Simulation summary

Al at the grain boundary of a Σ3 (110) twist bicrystal of bcc Mo, 1.19 solute atoms per nm²; r2SCAN meta-GGA (remark: this method missed its lab check; the solute's site lies off the boundary plane); energy change on moving the solute from its most stable bulk Mo site to the most stable segregation site (negative if bound): 0.02 eV